{"compound": "MoN(10-10)/tetragonal HfO2(001)", "method": "r2SCAN+rVV10 with HSE06 band edges", "remark": "this method failed a lab check: a barrier's change between two metals on one substrate", "electron Schottky barrier [eV]": 1.92, "hole Schottky barrier [eV]": 4.39}
{"compound": "P21/m Ta2Se3(10-1) on P21/c HfO2(10-1)", "method": "r2SCAN+rVV10 with HSE06 band edges", "remark": "this method failed a lab check: a barrier's change between two metals on one substrate", "electron Schottky barrier [eV]": 2.50, "hole Schottky barrier [eV]": 3.17}
{"compound": "P63/mcm Ti5Si3(0001) on C2/c YNbO4(22-1)", "method": "r2SCAN+rVV10 with HSE06 band edges", "remark": "this method failed a lab check: a barrier's change between two metals on one substrate", "electron Schottky barrier [eV]": 0.999, "hole Schottky barrier [eV]": 4.19}
{"compound": "Fm-3m ZrN(100) on Fm-3m Rb2PtCl6(100)", "method": "r2SCAN+rVV10 with HSE06 band edges", "remark": "this method failed a lab check: a barrier's change between two metals on one substrate", "electron Schottky barrier [eV]": 0.944, "hole Schottky barrier [eV]": 2.07}